First-principles data

CoCuAl2 in Pmc21, (010) surface, 5.1 Å film by GGA-PBE => density of states within about 0.2 eV of the Fermi energy 0.756 states/eV per atom
MoNbAs4(100) in C2/m, No. 12, 4.2 Å film by GGA-PBE => E_vac − EF 4.23 eV
Pt2Pd2GeSi3 in Pm by GGA-PBEsol => density of states within about 0.4 eV of the Fermi energy 0.266 states/eV per atom
Ga3AlP4 in P-4m2, Sb substituting for P (next to 4 Ga), 1 in 16 by r²SCAN => substitution energy E_sub 1.13 eV
MoWS2Te2 in Cm, No. 8, 2D form, 2 layers by DFT-LDA => CBM depth below vacuum 4.31 eV
W2CSi(11-20) in P-6m2, No. 187, 5.9 Å film by GGA-PBEsol => mean nearest-neighbour (NN) spacing 2.166 Å, vertical distance between the film's topmost and bottommost nuclei 4.577 Å, minimum interatomic distance 1.985 Å
Ge3Si3N8 in C2, No. 5, neutral vacant Si site (site 2 of 2), 28-atom cell, from the pure elements by GGA-PBEsol => E_form 10.53 eV
GeSi2N4 in Cc, No. 9 by GGA-PBEsol => unit cell dimension a 6.560 Å, unit-cell parameter b 9.365 Å, c lattice constant 5.705 Å